Simulation summary

low-temperature monoclinic BaBiO3 (P21/c), +2% biaxial strain in the (001) plane | PET-OMAD-S (machine-learned potential) | strain energy: 8.275 meV per atom | half-trace of the in-plane stress tensor (compression negative): 3.960 GPa
monoclinic PdSiSe3 (#12), uniaxial strain ∥ [100]: -2% | rev-vdW-DF2 | strain energy: 0.819 meV per atom | stress along the uniaxial loading direction (positive for tension): -0.514 GPa
MgMnO2 (P21/m), +0.75% shear strain between [100] and [010] | PET-OMat-S (machine-learned potential) | strain energy: 0.129 meV per atom | shear stress τ: 0.538 GPa
rhombohedral InBiS2 (#166), +1.6% (0001) biaxial strain | MACE-MPA-0 (machine-learned potential) | strain energy: 5.680 meV per atom | half-trace of the in-plane stress tensor (compression negative): 2.123 GPa
rock-salt GaTe (Fm-3m), +1.5% uniaxial strain along [001], other dimensions held | MACE-MPA-0 (machine-learned potential) | strain energy: 1.484 meV per atom | stress along the uniaxial loading direction (positive for tension): 1.172 GPa
Ga3Al2N4Sb (Cm), +3% biaxial strain in the (001) plane | GGA-PBEsol (remark: doubtful) | strain energy: 13.20 meV per atom
Ti4TaAl5 (P4/mmm), -0.8% biaxial strain in the (001) plane | EAM (force field) (remark: doubtful: it relaxed to a cell whose proportions differ from the given one's by over 8%) | strain energy: 0.869 meV per atom | half-trace of the in-plane stress tensor (compression negative): -1.008 GPa
Cs2NbI6 (Fm-3m), -1.2% biaxial strain in the (110) plane | r²SCAN | strain energy: 0.956 meV per atom | half-trace of the in-plane stress tensor (compression negative): -0.281 GPa
InAl5As3P3 (P3m1), -2.25% uniaxial strain along [11-20] | SevenNet-l3i5 (machine-learned potential) | strain energy: 3.311 meV per atom | stress along the uniaxial loading direction (positive for tension): -2.057 GPa
monoclinic La3In4Ge2 (#12), +3% (001) biaxial strain, out-of-plane dimension fixed | PET-OMAD-S (machine-learned potential) | strain energy: 19.41 meV per atom | half-trace of the in-plane stress tensor (compression negative): 3.566 GPa
rhombohedral Ba2CoB2O6 (#166), +2.4% (0001) biaxial strain | r²SCAN (remark: doubtful) | strain energy: 12.54 meV per atom
monoclinic C6H9N3S2 (#4), +2.4% (001) biaxial strain | r2SCAN+D3(BJ) | strain energy: 0.546 meV per atom | half-trace of the in-plane stress tensor (compression negative): 0.344 GPa
Mn2FeCoC4 (I-4), -2.4% uniaxial strain along [001] | MACE-MPA-0 (machine-learned potential) | strain energy: 1.216 meV per atom | stress along the uniaxial loading direction (positive for tension): -1.591 GPa
orthorhombic Ta6CrMo5 (#71), +3% (010) biaxial strain | CHGNet 0.3.0 (machine-learned potential) | strain energy: 12.78 meV per atom | half-trace of the in-plane stress tensor (compression negative): 3.961 GPa
monoclinic Zr2Sn3Se10 (#12), uniaxial strain ∥ [010]: +1.6% | r2SCAN+D3(BJ) | strain energy: 2.094 meV per atom | stress along the uniaxial loading direction (positive for tension): 1.608 GPa
cubic Ti3AlN (#221), +3.6% uniaxial deformation along [001], cell otherwise fixed | MACE-MPA-0 (machine-learned potential) | strain energy: 13.01 meV per atom | stress along the uniaxial loading direction (positive for tension): 7.912 GPa
tetragonal LaCrCl2F4 (#139), -1% (001) biaxial strain | MACE-MPA-0 (machine-learned potential) | strain energy: 2.790 meV per atom | half-trace of the in-plane stress tensor (compression negative): -1.918 GPa
hexagonal Co7Pd (#187), +1% (10-10) biaxial strain | MEAM (force field) | strain energy: 2.989 meV per atom | half-trace of the in-plane stress tensor (compression negative): 3.988 GPa
orthorhombic Cs2PdS2 (#36), -3.6% (100) biaxial strain, out-of-plane dimension fixed | PET-OMat-S (machine-learned potential) | strain energy: 17.79 meV per atom | half-trace of the in-plane stress tensor (compression negative): -2.806 GPa
HfTiMo2O10 (P-1), +2.4% uniaxial strain along [001] | r²SCAN | strain energy: 6.600 meV per atom | stress along the uniaxial loading direction (positive for tension): 5.777 GPa
hexagonal ordered In0.25Al0.75S (#186), +3% (0001) biaxial strain, out-of-plane dimension fixed | r2SCAN+D3(BJ) (remark: doubtful: two programs disagree under rev-vdW-DF2) | strain energy: 16.85 meV per atom
trigonal Hf10Ga6N (#162), applied [11-20]–[1-100] shear of +0.75% | PET-MAD-S 1.6 (machine-learned potential) | strain energy: 0.243 meV per atom | shear stress τ: 0.609 GPa
tetragonal Ti2CrN3 (#139), -2.25% (001) biaxial strain, out-of-plane dimension fixed | MACE-MPA-0 (machine-learned potential) | strain energy: 22.10 meV per atom | half-trace of the in-plane stress tensor (compression negative): -18.90 GPa
Ni12AlAgCu2 (P-1), +3% biaxial strain in the (010) plane | MACE-MPA-0 (machine-learned potential) | strain energy: 12.23 meV per atom | half-trace of the in-plane stress tensor (compression negative): 5.338 GPa